First-principles data

[r²SCAN+rVV10] tetragonal CuAu6Pd (P4/mmm), neutral O_{i} defect, 32-atom cell: near-Fermi-level density of states (DOS, window half-width ≈ 0.4 eV) = 0.299 states/eV per atom
[DFT (PBEsol)] orthorhombic ordered W0.5Mo0.5Rh (Pmm2), neutral Rh_{Mo} defect, 32-atom cell: near-Fermi-level density of states (DOS, window half-width ≈ 0.4 eV) = 0.715 states/eV per atom
[BEEF-vdW] Pd2CuAs (Fm-3m): near-Fermi-level density of states (DOS, window half-width ≈ 0.4 eV) = 0.433 states/eV per atom
[r2SCAN meta-GGA] Y2PtSi (Amm2): near-Fermi-level density of states (DOS, window half-width ≈ 0.4 eV) = 0.580 states/eV per atom
[TASK] LaZrN2 (R-3m), P substituting for N, 1 in 14: near-Fermi-level density of states (DOS, window half-width ≈ 0.4 eV) = 0.253 states/eV per atom
[WC] purple plague (AuAl2) (Fm-3m), Cd_{Au} defect, 1 in 8: near-Fermi-level density of states (DOS, window half-width ≈ 0.4 eV) = 0.277 states/eV per atom
[HISS] BaAgBi (P-6m2), As substituting for Bi, 25% As: near-Fermi-level density of states (DOS, window half-width ≈ 0.4 eV) = 0.041 states/eV per atom
[BEEF-vdW] hexagonal MoN (molybdenum mononitride) (P63/mmc): near-Fermi-level density of states (DOS, window half-width ≈ 0.4 eV) = 0.464 states/eV per atom
[HISS] tetragonal NiHfSi2 (P4/nmm): near-Fermi-level density of states (DOS, window half-width ≈ 0.4 eV) = 0.391 states/eV per atom
[DFT (PBEsol)] orthorhombic AgRaNaAs2 (F222): near-Fermi-level density of states (DOS, window half-width ≈ 0.4 eV) = 0.271 states/eV per atom, polycrystalline shear modulus in the Voigt-Reuss-Hill approximation = 26.80 GPa, Hill Young's modulus EH = 67.55 GPa, ν (Hill average) = 0.260, longitudinal sound speed in the polycrystalline material = 3.484 km s⁻¹, isotropic aggregate VS = 1.984 km s⁻¹
[r²SCAN+SOC] SrScPd2Al (I-4m2): near-Fermi-level density of states (DOS, window half-width ≈ 0.4 eV) = 0.672 states/eV per atom
[r²SCAN+D3(BJ)] tetragonal Au2Pd5V (I4/mmm), neutral Pd_{V} defect, 32-atom cell (remark: doubtful: a missing or small moment may come from starting with too little spin, or none): near-Fermi-level density of states (DOS, window half-width ≈ 0.4 eV) = 0.814 states/eV per atom
[v2-sregTM] cubic Cu4TiMg (F-43m), neutral V_{Cu} defect, 24-atom cell: near-Fermi-level density of states (DOS, window half-width ≈ 0.4 eV) = 0.702 states/eV per atom
[r2SCAN meta-GGA] tetragonal AuRhZr (I4mm), Mn_{Rh} defect, 1 in 9: near-Fermi-level density of states (DOS, window half-width ≈ 0.4 eV) = 0.477 states/eV per atom, spin polarization near EF = -5.39 %, total spin magnetic moment of the cell = 4.839 μB, highest spin moment of any atom = 4.292 μB
[DFT (PBEsol)] tetragonal ZnFeHf4 (P4/mmm): near-Fermi-level density of states (DOS, window half-width ≈ 0.4 eV) = 0.798 states/eV per atom, polycrystalline shear modulus in the Voigt-Reuss-Hill approximation = 59.72 GPa, Hill Young's modulus EH = 155.7 GPa, C11 = 236.4 GPa, C12 = 71.39 GPa, C13 = 103.0 GPa
[AM05] tetragonal AuPd2Fe (P4/mmm), Ru_{Fe} defect, 1 in 8: near-Fermi-level density of states (DOS, window half-width ≈ 0.4 eV) = 0.769 states/eV per atom, spin polarization near EF = -35.04 %, total spin magnetic moment of the cell = 25.97 μB, highest spin moment of any atom = 3.118 μB